When the reaction W-O + H2 → W-H + H-O of one molecule with one W-O bond in WO₃ glass (at one 1.7 Å bond picked for a low product, with the attacked W bonded to 4 O, and the leaving O to 1 W, with the molecule beside it, before it reacts) is calculated with r2SCAN+rVV10 (remark: a learned potential made the glass; its cells are open ones, with large voids), the net atomic charge on the attacked W (Bader) is 2.89 e, the Bader charge on the leaving O atom is -0.83 e, the Bader charge of the molecule's attacking hydrogen is 0.03 e and the net Bader charge on the transferring H is -0.01 e.